Calculated properties

[LAK on r2SCAN geometries] a-InGaZnO₄ obtained at a quenching rate of 270 K ps⁻¹, metal with a share of the trapped electrons at interstitial H (charge -1; with two electrons trapped on metals) (remark: such values missed their lab check; a learned potential made the glass; most sites may ionize in a larger cell; some sites include a lasting rearrangement of the glass; most sites are probably less stable than at charge +1): mean absolute ⁶⁷Zn quadrupolar coupling constant C_Q over 7 sites where that atom is Zn = 21.3 MHz, 7-site minimum of the magnitude of C_Q = eQV_zz/h for Zn-67 where the atom in question is Zn = 9.4 MHz, max abs(C_Q) of ⁶⁷Zn over 7 sites where the atom is Zn = 29.3 MHz, standard deviation (1σ) of the magnitude of the ⁶⁷Zn quadrupolar coupling constant C_Q over 7 Zn sites = 6.6 MHz
[LAK on r2SCAN geometries] amorphous Ga-Zn mixed oxide with a molar Ga-to-Zn ratio of 1:5, nearest metal to an H on metal at an O vacancy holding one H (charge +1) (remark: such values missed their lab check; a learned potential made the glass; some sites include a lasting rearrangement of the glass): mean absolute ⁶⁷Zn quadrupolar coupling constant C_Q over 4 sites where that atom is Zn = 15.0 MHz, 4-site minimum of the magnitude of C_Q = eQV_zz/h for Zn-67 where the atom in question is Zn = 11.2 MHz, max abs(C_Q) of ⁶⁷Zn over 4 sites where the atom is Zn = 17.4 MHz, standard deviation (1σ) of the magnitude of the ⁶⁷Zn quadrupolar coupling constant C_Q over 4 Zn sites = 2.7 MHz
[LAK on r2SCAN geometries] amorphous Ga-Zn mixed oxide with a molar Ga-to-Zn ratio of 1:1, metal with a share of the trapped electrons at an O vacancy holding one H (charge -1; with two electrons trapped on metals) (remark: such values missed their lab check; a learned potential made the glass; most sites are probably less stable than at charge +1): mean absolute ⁶⁷Zn quadrupolar coupling constant C_Q over 4 sites where that atom is Zn = 30.8 MHz, 4-site minimum of the magnitude of C_Q = eQV_zz/h for Zn-67 where the atom in question is Zn = 21.0 MHz, max abs(C_Q) of ⁶⁷Zn over 4 sites where the atom is Zn = 46.7 MHz, standard deviation (1σ) of the magnitude of the ⁶⁷Zn quadrupolar coupling constant C_Q over 4 Zn sites = 12.2 MHz, ⁷¹Ga nuclear quadrupole coupling constant C_Q (mean absolute value, 8 sites with Ga in that position) = 24.6 MHz, smallest absolute ⁷¹Ga NQCC (C_Q) across 8 sites where that atom is Ga = 16.6 MHz
[HSE06 on r2SCAN geometries] amorphous mixed oxide of indium, gallium and zinc in the atomic proportions 1:3:6, nearest metal to an H on metal at interstitial H (charge -1) (remark: such values missed their lab check; a learned potential made the glass; some sites include a lasting rearrangement of the glass; most sites probably have a lower form): mean absolute ⁶⁷Zn quadrupolar coupling constant C_Q over 9 sites where that atom is Zn = 17.8 MHz, 9-site minimum of the magnitude of C_Q = eQV_zz/h for Zn-67 where the atom in question is Zn = 11.1 MHz, max abs(C_Q) of ⁶⁷Zn over 9 sites where the atom is Zn = 28.7 MHz, standard deviation (1σ) of the magnitude of the ⁶⁷Zn quadrupolar coupling constant C_Q over 9 Zn sites = 5.4 MHz, ⁷¹Ga nuclear quadrupole coupling constant C_Q (mean absolute value, 7 sites with Ga in that position) = 20.6 MHz, smallest absolute ⁷¹Ga NQCC (C_Q) across 7 sites where that atom is Ga = 13.9 MHz
[HSE06 on r2SCAN geometries] amorphous mixed oxide of indium, gallium and zinc in the atomic proportions 2:2:1, metal with a share of the trapped electrons at interstitial H (charge -1; with two electrons trapped on metals) (remark: such values missed their lab check; a learned potential made the glass; some sites may ionize in a larger cell; some sites aren't minima in HSE06; some sites include a lasting rearrangement of the glass; most sites are probably less stable than at charge +1): mean absolute ⁶⁷Zn quadrupolar coupling constant C_Q over 6 sites where that atom is Zn = 24.4 MHz, 6-site minimum of the magnitude of C_Q = eQV_zz/h for Zn-67 where the atom in question is Zn = 7.1 MHz, max abs(C_Q) of ⁶⁷Zn over 6 sites where the atom is Zn = 33.0 MHz, standard deviation (1σ) of the magnitude of the ⁶⁷Zn quadrupolar coupling constant C_Q over 6 Zn sites = 10.1 MHz, ⁷¹Ga nuclear quadrupole coupling constant C_Q (mean absolute value, 10 sites with Ga in that position) = 23.7 MHz, smallest absolute ⁷¹Ga NQCC (C_Q) across 10 sites where that atom is Ga = 15.9 MHz
[LAK on r2SCAN geometries] amorphous In-Zn mixed oxide with a molar In-to-Zn ratio of 1:3, metal with a share of the trapped electrons at an O vacancy (charge 0) (remark: such values missed their lab check; a learned potential made the glass; some sites may ionize in a larger cell; some sites aren't minima in HSE06; some sites include a lasting rearrangement of the glass): mean absolute ⁶⁷Zn quadrupolar coupling constant C_Q over 8 sites where that atom is Zn = 18.4 MHz, 8-site minimum of the magnitude of C_Q = eQV_zz/h for Zn-67 where the atom in question is Zn = 11.4 MHz, max abs(C_Q) of ⁶⁷Zn over 8 sites where the atom is Zn = 38.3 MHz, standard deviation (1σ) of the magnitude of the ⁶⁷Zn quadrupolar coupling constant C_Q over 8 Zn sites = 8.6 MHz
[DFT-r2SCAN] amorphous mixed oxide of indium, gallium and zinc in the atomic proportions 1:1:2, metal atom (of those within 4 Å) whose 1s level changes most at interstitial H (charge +1) (remark: such values missed their lab check; a learned potential made the glass; some sites include a lasting rearrangement of the glass): mean absolute ⁶⁷Zn quadrupolar coupling constant C_Q over 12 sites where that atom is Zn = 22.1 MHz, 12-site minimum of the magnitude of C_Q = eQV_zz/h for Zn-67 where the atom in question is Zn = 12.6 MHz, max abs(C_Q) of ⁶⁷Zn over 12 sites where the atom is Zn = 50.0 MHz, standard deviation (1σ) of the magnitude of the ⁶⁷Zn quadrupolar coupling constant C_Q over 12 Zn sites = 10.4 MHz
[HSE06 on r2SCAN geometries] amorphous In-Zn mixed oxide with a molar In-to-Zn ratio of 1:1, metal atom (of those within 4 Å) whose 1s level changes most at an O vacancy (charge +2) (remark: such values missed their lab check; a learned potential made the glass; some sites include a lasting rearrangement of the glass): mean absolute ⁶⁷Zn quadrupolar coupling constant C_Q over 9 sites where that atom is Zn = 37.1 MHz, 9-site minimum of the magnitude of C_Q = eQV_zz/h for Zn-67 where the atom in question is Zn = 10.5 MHz, max abs(C_Q) of ⁶⁷Zn over 9 sites where the atom is Zn = 56.1 MHz, standard deviation (1σ) of the magnitude of the ⁶⁷Zn quadrupolar coupling constant C_Q over 9 Zn sites = 17.7 MHz, size of the quadrupole coupling C_Q of ⁶⁷Zn (mean over the 3 sites where it's bonded to 3 O) = 54.7 MHz, size of the quadrupole coupling C_Q of ⁶⁷Zn (mean over the 6 sites where it's bonded to 4 O) = 28.3 MHz
[HSE06 on r2SCAN geometries] amorphous mixed oxide of indium, gallium and zinc in the atomic proportions 1:1:4, metal with a share of the trapped electrons at an O vacancy holding one H (charge -1; with two electrons trapped on metals) (remark: such values missed their lab check; a learned potential made the glass; most sites may ionize in a larger cell; some sites include a lasting rearrangement of the glass; most sites are probably less stable than at charge +1): mean absolute ⁶⁷Zn quadrupolar coupling constant C_Q over 10 sites where that atom is Zn = 26.9 MHz, 10-site minimum of the magnitude of C_Q = eQV_zz/h for Zn-67 where the atom in question is Zn = 12.7 MHz, max abs(C_Q) of ⁶⁷Zn over 10 sites where the atom is Zn = 44.8 MHz, standard deviation (1σ) of the magnitude of the ⁶⁷Zn quadrupolar coupling constant C_Q over 10 Zn sites = 13.1 MHz, size of the quadrupole coupling C_Q of ⁶⁷Zn (mean over the 3 sites where it's bonded to 2 O) = 41.4 MHz, size of the quadrupole coupling C_Q of ⁶⁷Zn (mean over the 6 sites where it's bonded to 3 O) = 21.2 MHz
[HSE06 on r2SCAN geometries] amorphous In-Ga-Zn oxide (In:Ga:Zn = 5:1:6), nearest metal to an H on metal at an O vacancy holding one H (charge -1; with two electrons trapped on metals) (remark: such values missed their lab check; a learned potential made the glass; most sites may ionize in a larger cell; some sites include a lasting rearrangement of the glass; most sites are probably less stable than at charge +1): mean absolute ⁶⁷Zn quadrupolar coupling constant C_Q over 4 sites where that atom is Zn = 19.4 MHz, 4-site minimum of the magnitude of C_Q = eQV_zz/h for Zn-67 where the atom in question is Zn = 12.5 MHz, max abs(C_Q) of ⁶⁷Zn over 4 sites where the atom is Zn = 24.9 MHz, standard deviation (1σ) of the magnitude of the ⁶⁷Zn quadrupolar coupling constant C_Q over 4 Zn sites = 5.1 MHz
[DFT-r2SCAN] amorphous mixed oxide of indium, gallium and zinc in the atomic proportions 2:1:1, metal atom (of those within 4 Å) whose 1s level changes most at an O vacancy (charge +2) (remark: such values missed their lab check; a learned potential made the glass; some sites aren't minima in HSE06; most sites include a lasting rearrangement of the glass): mean absolute ⁶⁷Zn quadrupolar coupling constant C_Q over 9 sites where that atom is Zn = 31.6 MHz, 9-site minimum of the magnitude of C_Q = eQV_zz/h for Zn-67 where the atom in question is Zn = 17.5 MHz, max abs(C_Q) of ⁶⁷Zn over 9 sites where the atom is Zn = 60.6 MHz, standard deviation (1σ) of the magnitude of the ⁶⁷Zn quadrupolar coupling constant C_Q over 9 Zn sites = 15.4 MHz
[HSE06 on r2SCAN geometries] amorphous In-Ga-Zn oxide (In:Ga:Zn = 1:3:2), metal atom (of those within 4 Å) whose 1s level changes most at an O vacancy (charge +2) (remark: such values missed their lab check; a learned potential made the glass; most sites include a lasting rearrangement of the glass): mean absolute ⁶⁷Zn quadrupolar coupling constant C_Q over 9 sites where that atom is Zn = 35.0 MHz, 9-site minimum of the magnitude of C_Q = eQV_zz/h for Zn-67 where the atom in question is Zn = 8.9 MHz, max abs(C_Q) of ⁶⁷Zn over 9 sites where the atom is Zn = 53.9 MHz, standard deviation (1σ) of the magnitude of the ⁶⁷Zn quadrupolar coupling constant C_Q over 9 Zn sites = 16.9 MHz, size of the quadrupole coupling C_Q of ⁶⁷Zn (mean over the 3 sites where it's bonded to 3 O) = 52.2 MHz, size of the quadrupole coupling C_Q of ⁶⁷Zn (mean over the 4 sites where it's bonded to 4 O) = 21.3 MHz
[LAK on r2SCAN geometries] amorphous mixed oxide of indium, gallium and zinc in the atomic proportions 10:1:1, metal atom (of those within 4 Å) whose 1s level changes most at interstitial H (charge +1) (remark: such values missed their lab check; a learned potential made the glass): mean absolute ⁶⁷Zn quadrupolar coupling constant C_Q over 5 sites where that atom is Zn = 23.4 MHz, 5-site minimum of the magnitude of C_Q = eQV_zz/h for Zn-67 where the atom in question is Zn = 13.3 MHz, max abs(C_Q) of ⁶⁷Zn over 5 sites where the atom is Zn = 36.8 MHz, standard deviation (1σ) of the magnitude of the ⁶⁷Zn quadrupolar coupling constant C_Q over 5 Zn sites = 9.3 MHz
[DFT-r2SCAN] amorphous In-Zn mixed oxide with a molar In-to-Zn ratio of 1:5, nearest metal to an H on metal at an O vacancy holding one H (charge +1) (remark: such values missed their lab check; a learned potential made the glass; some sites include a lasting rearrangement of the glass): mean absolute ⁶⁷Zn quadrupolar coupling constant C_Q over 5 sites where that atom is Zn = 15.2 MHz, 5-site minimum of the magnitude of C_Q = eQV_zz/h for Zn-67 where the atom in question is Zn = 10.6 MHz, max abs(C_Q) of ⁶⁷Zn over 5 sites where the atom is Zn = 18.7 MHz, standard deviation (1σ) of the magnitude of the ⁶⁷Zn quadrupolar coupling constant C_Q over 5 Zn sites = 3.2 MHz
[DFT-r2SCAN] amorphous Ga-Zn mixed oxide with a molar Ga-to-Zn ratio of 2:1, metal atom (of those within 4 Å) whose 1s level changes most at an O vacancy (charge +2) (remark: such values missed their lab check; a learned potential made the glass; some sites include a lasting rearrangement of the glass): mean absolute ⁶⁷Zn quadrupolar coupling constant C_Q over 4 sites where that atom is Zn = 30.4 MHz, 4-site minimum of the magnitude of C_Q = eQV_zz/h for Zn-67 where the atom in question is Zn = 24.3 MHz, max abs(C_Q) of ⁶⁷Zn over 4 sites where the atom is Zn = 46.8 MHz, standard deviation (1σ) of the magnitude of the ⁶⁷Zn quadrupolar coupling constant C_Q over 4 Zn sites = 10.9 MHz